Within DFT-LDA, NbRu₃Si₂ (space group #123) is found to have a computed energy gap of 0.00 eV.